First-principles data

polar orthorhombic (Pca21) ZrO2 with Sn on 3.12% of the cation sites and uncompensated vacancies on 3.12% of the O sites, stress-free, one quasi-random Zr31SnO62 cell / r2SCAN+rVV10 / ECN of Sn: 5.0 / mean bond length around Sn: 2.468 Å / ECN of Zr: 6.5 / mean bond length around Zr: 2.140 Å / ECN of O: 3.3 / mean bond length around O: 2.141 Å
monoclinic Hf0.5Zr0.5O2 (P21/c) with 6.25% of its metal sites occupied by Sn and 3.12% of its O sites empty, the vacancies being uncompensated, zero stress, one Hf15Zr15Sn2O62 special quasirandom structure (SQS) / r2SCAN+rVV10 / ECN of Sn: 4.1 / mean bond length around Sn: 2.209 Å / ECN of Hf: 6.6 / mean bond length around Hf: 2.125 Å / ECN of Zr: 6.5 / mean bond length around Zr: 2.134 Å